First-principles data

crystal & symmetry & theory & ρ$_{0λ}$ along c [10⁻¹⁶ Ω m²] \\
\hline
Ga$_{2}$NiRhBa & I$\bar{4}$m2 & DFT (r2SCAN) & 14.86 \\
Cu$_{2}$RuSc$_{3}$ & P4/mmm & DFT (r2SCAN) & 8.882 \\